ScB3N4 (Imm2) was studied in r²SCAN+D3(BJ), where its DOS near E_F (about ±0.2 eV) equals 0.133 states/eV per atom.

1T-titanium(IV) selenide (+0.75% biaxial strain in the (0001) plane) was studied in LDA, where its DOS near E_F (about ±0.2 eV) equals 0.323 states/eV per atom, its average Fermi velocity equals 4.087 10⁵ m/s, its strain energy per atom equals 0.959 meV atom⁻¹ and its mean in-plane stress (negative in compression) equals 1.076 GPa.

CSi₃ (P3m1, trigonal) was studied in PBEsol, where its DOS near E_F (about ±0.2 eV) equals 0.193 states/eV per atom.

Hf₃VN₄ (Pm3̄m, cubic) was studied in PBEsol (remark: doubtful), where its DOS near E_F (about ±0.2 eV) equals 0.579 states/eV per atom, its shear modulus (VRH average) equals 168.2 GPa, its VRH Young's modulus equals 424.4 GPa, its C11 equals 624.8 GPa, its C12 equals 132.2 GPa and its C44 equals 129.8 GPa.